{"formula": "spinel CuIn5S8", "xc": "HSE", "optical dielectric constant": 6.74, "refractive index n": 2.60, "birefringence Δn": 0.000, "R (below Eg)": 0.197, "clamped-ion polarisability [Å³ per formula unit]": 48.4}
{"formula": "CO8Rb3V", "sg": "Cm", "xc": "HSE", "optical dielectric constant": 2.48, "refractive index n": 1.58, "birefringence Δn": 0.017, "R (below Eg)": 0.050, "clamped-ion polarisability [Å³ per formula unit]": 17.0}